Calculations on Cs₂PdS₂ (Immm) with PBEsol (remark: without LO-TO splitting) yield a top optical phonon of 316 cm⁻¹. Calculations on a film with its surfaces parallel to the (100) planes of CrRh₈ (about 8 Å thick ({110} on the underlying cubic axes), with Au for the outermost Rh) with PBEsol yield a work function of 5.18 eV. With HSE12, we obtain for sulfur replacing oxygen (site 3 of 6) in BaV₃O₈ (P2₁/m) (1 in 32) a calculated gap between filled and empty levels of 3.442 eV, a net spin moment of the cell of 4 μB and a largest spin moment on one atom of 0.781 μB. With PBEsol, we obtain for a neutral missing phosphorus atom (site 1 of 3) in In₂PSb (P3m1) (36-atom cell, from the pure elements) a defect formation energy of 1.72 eV. Calculations on the (10-10) surface of VGaO3 (P63/mmc) (5.5 Å film) with r2SCAN yield a density of states within about 0.2 eV of the Fermi level of 0.228 states/eV per atom, a spin polarisation near the Fermi level of 100 % and a largest spin moment on one atom of 1.623 μB. With HSE12s+SOC, we obtain for the (110) surface of Ir2InGa (P4/mmm) (10.5 Å film) a density of states within about 0.2 eV of the Fermi level of 0.412 states/eV per atom. Calculations on a neutral scandium self-interstitial in Sc₃O (P6₃/mcm) (24-atom cell, O-rich) with r2SCAN yield a defect formation energy of 5.10 eV. With HSE03, we obtain for a sheet of NbMoS3Se (Pm) (2 layers) a calculated band gap of 0.00 eV.